Compound & Space group & System & Method & Result \\
\hline
Co$_{2}$Ag$_{2}$Cu & R3m & v$_\text{Co}^{0}$ center (next to 6 Ag and 6 Co), 35-site supercell & r²SCAN & density of electronic states g(E) within roughly 0.4 eV on either side of the Fermi level 0.497 states/eV per atom; spin polarization near the Fermi level -47.18 %; total magnetization of the cell 24.69 μ_B; largest local spin magnetic moment μ$_{spin}$ 2.019 μ_B \\
CaInGe & P6$_{3}$/mmc & Ta$_\text{Ca}$ center (next to 6 Ge), 6.25% Ta doping & GGA-PBEsol & density of electronic states g(E) within roughly 0.4 eV on either side of the Fermi level 0.323 states/eV per atom \\